NbNiSi₂ [No. 119], on the lattice of NbNiAl2 by GGA-PBE → electronic DOS in a window of about ±0.2 eV centered on the Fermi energy 0.598 states/eV per atom, avg. Fermi velocity vF 3.391 10⁵ m/s, highest spin magnetic moment among all atomic sites 0.000 μ_B
SrTiSi₂ [No. 26], at 8 GPa by GGA-PBE → electronic DOS in a window of about ±0.2 eV centered on the Fermi energy 0.757 states/eV per atom
cubic Laves phase lanthanum dialuminide by GGA-PBEsol → electronic DOS in a window of about ±0.2 eV centered on the Fermi energy 0.642 states/eV per atom, GH 48.62 GPa, isotropic Young's modulus in the Voigt–Reuss–Hill (VRH) scheme 119.0 GPa, elastic stiffness constant C11 146.5 GPa, elastic stiffness constant C12 34.35 GPa, elastic stiffness constant C44 44.20 GPa [experimental value: C11 = 144 GPa]
Be [P63/mmc], -0.8% biaxial strain in the (0001) plane by WC → electronic DOS in a window of about ±0.2 eV centered on the Fermi energy 0.056 states/eV per atom
IrCu2 [I4/mmm], -1.5% biaxial strain in the (110) plane, other dimensions held by DFT-LDA → electronic DOS in a window of about ±0.2 eV centered on the Fermi energy 0.845 states/eV per atom, avg. Fermi velocity vF 3.960 10⁵ m/s, strain energy 9.501 meV per atom, average in-plane normal stress (+ tensile, − compressive) -9.203 GPa
Mg3Cu2O5 [I4/mmm] by revPBE → electronic DOS in a window of about ±0.2 eV centered on the Fermi energy 0.269 states/eV per atom
Zr₂MoN₃ [No. 164] by GGA-PBEsol → electronic DOS in a window of about ±0.2 eV centered on the Fermi energy 0.499 states/eV per atom
Pb₄C₃Ge [No. 38], +2% uniaxial strain along [001] by GGA-PBEsol → electronic DOS in a window of about ±0.2 eV centered on the Fermi energy 0.196 states/eV per atom, strain energy 1.869 meV per atom, tension-positive uniaxial stress 1.424 GPa
ZrHfCN [No. 160] by GGA-PBE → electronic DOS in a window of about ±0.2 eV centered on the Fermi energy 0.244 states/eV per atom, avg. Fermi velocity vF 8.329 10⁵ m/s
NaAg₄Sb₂ [No. 166] by PBE+D3(BJ) → electronic DOS in a window of about ±0.2 eV centered on the Fermi energy 0.285 states/eV per atom
ReSSe [No. 160] by DFT-LDA → electronic DOS in a window of about ±0.2 eV centered on the Fermi energy 0.746 states/eV per atom, avg. Fermi velocity vF 3.275 10⁵ m/s
HfTi₂Nb₂N₅ [No. 160], -3% uniaxial strain along [11-20] by GGA-PBEsol → electronic DOS in a window of about ±0.2 eV centered on the Fermi energy 0.374 states/eV per atom, strain energy 12.39 meV per atom, tension-positive uniaxial stress -12.54 GPa
Ba₂TaSnO₆ [No. 123] by GGA-PBEsol (remark: doubtful) → electronic DOS in a window of about ±0.2 eV centered on the Fermi energy 0.105 states/eV per atom
cubic Laves phase NaPt₂, at 2.5 GPa by r2SCAN meta-GGA → electronic DOS in a window of about ±0.2 eV centered on the Fermi energy 0.355 states/eV per atom
Sc3CoC4 [Immm], -3% uniaxial strain along [100], other dimensions held by SCAN → electronic DOS in a window of about ±0.2 eV centered on the Fermi energy 0.347 states/eV per atom
Nb₄MoCN₄ [No. 160] by GGA-PBE → electronic DOS in a window of about ±0.2 eV centered on the Fermi energy 0.457 states/eV per atom
TaFeGe [No. 189] by PBE+rVV10L → electronic DOS in a window of about ±0.2 eV centered on the Fermi energy 0.766 states/eV per atom, electron spin polarization in an energy window around EF -4.28 %, highest spin magnetic moment among all atomic sites 0.146 μ_B
RhCuAl₂ [No. 99] by BLYP → electronic DOS in a window of about ±0.2 eV centered on the Fermi energy 0.453 states/eV per atom, avg. Fermi velocity vF 4.963 10⁵ m/s
ordered NiGe₀.₅Si₀.₅ [No. 31], -1% uniaxial strain along [010] by PW91 → electronic DOS in a window of about ±0.2 eV centered on the Fermi energy 0.282 states/eV per atom
molybdenum monocarbide [No. 194] by GGA-PBE → electronic DOS in a window of about ±0.2 eV centered on the Fermi energy 0.375 states/eV per atom, avg. Fermi velocity vF 4.242 10⁵ m/s
Ta₃Zr₂NbN₃ [No. 8] by GGA-PBE → electronic DOS in a window of about ±0.2 eV centered on the Fermi energy 0.326 states/eV per atom
ordered Sn₀.₅Ge₀.₅Se₂ [No. 164], +1% biaxial strain in the (0001) plane by PBE+D3(BJ) → electronic DOS in a window of about ±0.2 eV centered on the Fermi energy 0.185 states/eV per atom, strain energy 1.588 meV per atom, average in-plane normal stress (+ tensile, − compressive) 1.037 GPa
ordered NiGe₀.₂₅Si₀.₇₅ [No. 6], on the lattice of Pt4GeSi3 by GGA-PBE → electronic DOS in a window of about ±0.2 eV centered on the Fermi energy 0.366 states/eV per atom
dihafnium nitride [No. 136], +2% biaxial strain in the (001) plane by GGA-PBEsol → electronic DOS in a window of about ±0.2 eV centered on the Fermi energy 0.417 states/eV per atom, average in-plane normal stress (+ tensile, − compressive) 8.119 GPa
ScNbH₂ [No. 47] by GGA-PBEsol → electronic DOS in a window of about ±0.2 eV centered on the Fermi energy 0.461 states/eV per atom
Ni₃Cu₃Sn₂ [No. 6], at 2.5 GPa by GGA-PBEsol → electronic DOS in a window of about ±0.2 eV centered on the Fermi energy 0.474 states/eV per atom
ordered In₀.₅Al₀.₅Sb [No. 187] by LAK → electronic DOS in a window of about ±0.2 eV centered on the Fermi energy 0.641 states/eV per atom, avg. Fermi velocity vF 5.631 10⁵ m/s
Pd₃Cu₃Sn₂ [No. 166], on the lattice of Ni3Cu3Sn2 by optB88-vdW → electronic DOS in a window of about ±0.2 eV centered on the Fermi energy 0.312 states/eV per atom
LaPt₅ [No. 191], +1.6% uniaxial strain along [1-100], other dimensions held by DFT-LDA (remark: doubtful) → electronic DOS in a window of about ±0.2 eV centered on the Fermi energy 0.750 states/eV per atom
PtSeTe [No. 156] by r2SCAN+D3(BJ) → electronic DOS in a window of about ±0.2 eV centered on the Fermi energy 0.287 states/eV per atom, avg. Fermi velocity vF 5.062 10⁵ m/s
K₄PCl [No. 166] by GGA-PBEsol (remark: doubtful) → electronic DOS in a window of about ±0.2 eV centered on the Fermi energy 0.117 states/eV per atom
Ni₂AuSn [No. 123], +2.4% biaxial strain in the (001) plane by GGA-PBE → electronic DOS in a window of about ±0.2 eV centered on the Fermi energy 0.547 states/eV per atom, avg. Fermi velocity vF 3.954 10⁵ m/s, strain energy 3.978 meV per atom, average in-plane normal stress (+ tensile, − compressive) 1.680 GPa